Simulation summary

Q: What does rev-vdW-DF2 give for inward diffusion of O at the C49-TiSi₂(021) surface terminated by Si (axes a < c < b, the most weakly bound atom of an adsorbed layer of 9.8 O atoms/nm² (8 per cell), with the others left on the surface, from its most stable site on the surface to that up to 2.37 Å deep) (remark: not checked against measurements; the real surface would probably be partly covered by its own adatoms; the layer reconstructs the surface, and other reconstructions may be lower; the highest saddle may be that of a move along the surface; not the effective barrier, as the route passes a lower minimum that would trap the atom)?
A: The energy of the saddle point relative to the starting site (without zero-point energy) is 1.02 eV.

Q: What does ωB97X-D3(BJ) give for gaseous Ru(CH2CHCH2)(CH3O)(cod) (cod: 1,5-cyclooctadiene)?
A: The dipole moment is 2.18 D.